Computed values

rev-vdW-DF2 run on H abstraction from CH3OH* forming CH3O* and H* on Ir(211) functionalized with 1.6 acac per nm², 1.82 nm² cell, acac: acetylacetonate (remark: the layer has a lower arrangement that the search missed; the barrier may be too high, as the path starts above the reactants' lowest state; the search may have missed a lower arrangement of the layer) finished: d_TS(O-H), breaking bond = 1.36 Å, TS imaginary mode frequency with a frozen slab (absolute value) = 1167 cm-1, q_ads(TS), net Bader charge = -0.16 e, ZPE correction to E_a,fwd = -0.21 eV
rev-vdW-DF2 run on the reaction HCOOH* → HCOO* + H* on Mo(110) precovered with 2.3 (EtCp) per nm², 1.75 nm² cell finished: d_TS(O-H), breaking bond = 1.25 Å, TS imaginary mode frequency with a frozen slab (absolute value) = 1308 cm-1, q_ads(TS), net Bader charge = -1.23 e, ZPE correction to E_a,fwd = -0.17 eV